BH<sub>2</sub> on I-precovered Mo(110) (6.2 I/nm²), 1.12 nm² surface supercell | rev-vdW-DF2 | shortest bond from adsorbate B to surface Mo 2.19 Å | shortest bond from adsorbate H to surface Mo 1.86 Å | longest B-H bond length within the adsorbate 1.31 Å